DD-RSH-CAM gives La_Ti in rhombohedral barium metatitanate (remark: a lower state may be missing; this method missed its lab check on levels) a zero phonon line (electron capture at charge 0) of 4.00 eV, a relaxation energy (electron capture at charge 0) of 1.34 eV, a mean phonon energy (electron capture at charge 0) of 53 meV, a lower bound on the Huang Rhys factor (electron capture at charge 0) of 25.5, a classical barrier to nonradiative capture (electron capture at charge 0) of 1.31 eV and an emission peak if radiative (electron capture at charge 0) of 2.65 eV.
r2SCAN on r2SCAN+rVV10 geometries predicts that an N atom (in H5NSi3; bonded to 3 Si, and to Co of the surface) of reacted trisilylamine (split into H8NSi3 (on Co) and H (on Co)) on pristine cobalt (0001) substrate (coverage 1.19 per nm²) (remark: other products may be lower) has a Bader charge of N (ground state) of -2.22 e, a Bader charge of N (with the core hole, counting its charge) of -1.74 e and an adsorbate's gain of Bader electrons with the core hole (which overstates the charge transfer) of 0.94.
r2SCAN+rVV10//rev-vdW-DF2 predicts that the dissociation of adsorbed CH₃C(CH₂)C(CH₂)CH₂ into adsorbed CH₃C(CH)C(CH₂)CH₂ and H on Ru(101̄5) (remark: the same calculation in rev-vdW-DF2 missed its lab check) has an activation barrier from the adsorbed reactant of 0.67 eV.
transition-state theory on optB88-vdW//r2SCAN+rVV10 (no better than guessing on published processes) predicts that the initial uptake of bis(ethylcyclopentadienyl)ruthenium after the inhibitor bis(dimethylamino)dimethylsilane (100 Pa; a layer with a one-molecule gap in each cell wherever it stays, which leaves SiOCH with none) on Cu₂O(100) (native Cu oxide model, 5.6 bridging OH/nm²) vs. methylated a-SiO₂ (SiOCH model, 2.8 Si-CH₃/nm² and 1.4 OH/nm²) (precursor at 10 Pa) (remark: r2SCAN+rVV10 missed its lab check on sticking probabilities; first steps on ideal surfaces, not a film's selectivity; one patch of a glass that a learned potential made; the slab may have a lower form; this approach missed its lab check on selectivity; uptake on SiOCH may be too high; uptake on oxidised Cu is rough) has a log10 of the uptake rate on oxidised Cu over that on SiOCH (250 °C) of 7.6 and a log10 of the uptake rate on oxidised Cu over that on SiOCH (350 °C) of 5.6.